La2Ir4AgGe3 in P-4m2, #115; r2SCAN; electric field gradient Vzz at Ag: -0.08 ×10²¹ V/m²
SrTaIr2Al in I-4m2, #119; r2SCAN; electric field gradient Vzz at Ir: -21.9 ×10²¹ V/m²; asymmetry parameter η of the Ir EFG tensor: 0.70; abs(CQ) for Ir: 431 MHz; frequency of the uppermost Ir NQR line: 233 MHz